Calculated properties

## ScAuS2 [P3m1]
DFT-HSE06 results
remark: doubtful
electron effective mass: 0.85 electron masses

## magnesium niobate [C2/m, no. 12]
DFT-r2SCAN results
remark: doubtful
electron effective mass: 1.50 electron masses

## AlGa$_2$InSb$_4$ [I$\bar{4}$, no. 82]
DFT-PBEsol results
remark: doubtful: the gap is so narrow that the bands may be inverted
electron effective mass: 0.02 electron masses

## CsKLi$_2$S$_4$Sn$_2$ [Cm, no. 8]
DFT-PBEsol results
electron effective mass: 0.35 electron masses

## AlO$_6$Pb$_2$Ta [P4/mmm, no. 123]
DFT-r2SCAN results
remark: doubtful
electron effective mass: 0.44 electron masses

## K2TeO4 [I-42m]
DFT-r2SCAN results
electron effective mass: 0.77 electron masses

## Cs2KRbAu2P2 [Pm]
WC results
remark: doubtful
electron effective mass: 0.47 electron masses

## ordered Hf$_{0.5}$Ti$_{0.5}$Se$_2$ [Pmn2$_1$, no. 31]
DFT-HSE06 results
electron effective mass: 0.65 electron masses

## Ag$_2$Ba$_2$S$_4$Sc$_2$SeTe [Amm2, no. 38]
DFT (LDA) results
electron effective mass: 0.92 electron masses

## Cl$_2$Cs$_2$HfI$_4$ [C2/m, no. 12]
DFT-PBEsol results
remark: doubtful
electron effective mass: 1.31 electron masses

## CsIrO$_2$ [R$\bar{3}$m, no. 166]
DFT-PBEsol results
electron effective mass: 0.80 electron masses

## As$_2$HfIr$_2$Zr [P$\bar{4}$m2, no. 115]
DFT-r2SCAN results
remark: doubtful: the gap is so narrow that the bands may be inverted
electron effective mass: 0.05 electron masses

## CaN2Cl2 [C2/m]
rVV10 results
remark: doubtful: two programs disagree under rVV10
electron effective mass: 1.77 electron masses

## ordered BaSe$_{0.25}$Te$_{0.75}$ [Pmmm, no. 47]
mTASK results
remark: doubtful
electron effective mass: 0.41 electron masses

## In$_3$Na$_3$S$_5$Se [P31m, no. 157]
DFT-PBEsol results
electron effective mass: 0.17 electron masses

## Ag$_2$AlGaSe$_4$ [I$\bar{4}$, no. 82]
DFT-r2SCAN results
electron effective mass: 0.14 electron masses